r2SCAN predicts that Fe₂Co₄AlGe [P4/mmm] has a ΔHf of -0.32 eV per atom.

r2SCAN predicts that Ag₃Sn₆As [R3m] has a ΔHf of 0.17 eV per atom.